HSE06+D3 gives SnCl3Br (Pmn21) (under 2 GPa) a lattice parameter a of 7.399 Å, a b-axis lattice constant of 6.480 Å, a lattice constant c of 6.103 Å, a crystal density of 3.462 g/cm³, an average nearest-neighbor distance ⟨dNN⟩ of 2.313 Å and a min. Cl–1NN distance of 2.287 Å.